First-principles data

optB88-vdW predicts that hexagonal Re1 Se4 Ta1 in P-6m2 (external pressure of 0.5 GPa) has an electronic density of states near the Fermi level (within about 0.2 eV) of 0.767 states/eV per atom. r²SCAN gives rhombohedral Au3 Be4 Cd1 in R3 a calculated density of 11.53 g/cm3, a mean nearest-neighbour distance of 2.452 angstrom, an a-axis length of 6.594 angstrom, a lattice constant c of 8.482 angstrom and a mean distance d_avg of the 13 nearest atoms from the Cd site of 2.743 angstrom. AM05 predicts that tetragonal Co1 Ni2 Pd3 Si3 in I-4m2 has an electronic density of states near the Fermi level (within about 0.2 eV) of 0.667 states/eV per atom. Buckingham (force field) predicts that rutile (TiO2) ((001) in-plane biaxial strain of +1%) has a lowest zone-center optical phonon frequency (negative if imaginary) of 159.3 1/cm. EAM (force field) predicts that CoCu in Pmmn has a lowest zone-center optical phonon frequency (negative if imaginary) of 120.3 1/cm. PET-OMAD-S (machine-learned potential) predicts that alpha′-Ag3In in Pm-3m has a v_L (polycrystal) of 3.448 km s⁻¹, an aggregate shear-wave velocity V_S of 1.431 km s⁻¹ and a θ_D^el of 184.8 K. When ZnO (P63mc) is measured, the bulk modulus is 142.4 GPa (wurtzite). LDA predicts that wurtzite ZnO in P63mc has a bulk modulus of 162 GPa. PET-OMat-S (machine-learned potential) predicts that Pb2TiSnO6 in P4/mmm has a cell volume per atom of 13 Å^3/atom. GGA-PBE gives V10NiSnSb4 in I422 a cell volume per atom of 16 Å^3/atom. revPBE gives a 2D sheet of P an E_vac − E_VBM of 5.0 eV. GGA-PBEsol predicts that GeSi2O6 in C2 (+1.6% biaxial strain in the (100) plane, other dimensions held) has a mean nearest-neighbour distance of 1.640 angstrom, a shortest bond length from Ge to its first coordination sphere of 1.741 angstrom and a distance from Ge to its farthest first-shell neighbor of 1.744 angstrom. PBE+D3(BJ) gives monoclinic Hf1 S1 Se1 in P21/m (remark: without LO-TO splitting) a top zone-centre optical mode of 311 1/cm. vdW-DF-cx predicts that monoclinic B1 Ga1 In2 Sb4 in Pm has an electronic density of states near the Fermi level (within about 0.2 eV) of 0.119 states/eV per atom. PET-OMat-S (machine-learned potential) gives monoclinic C3 Mo1 Ta2 in C2/m a lowest zone-center optical phonon frequency (negative if imaginary) of -73.79 1/cm. SevenNet-l3i5+D3(BJ) (machine-learned potential) predicts that tetragonal Al2 O6 Sc1 Y1 in I-42m (remark: without LO-TO splitting) has a top zone-centre optical mode of 782 1/cm. r²SCAN gives triclinic Cd1 Ge1 O7 Si1 Sn1 in P1 (+2.4% strain along [010], no Poisson relaxation) a mean nearest-neighbour distance of 1.769 angstrom, a shortest bond length from O to its first coordination sphere of 1.618 angstrom and a distance from O to its farthest first-shell neighbor of 1.771 angstrom.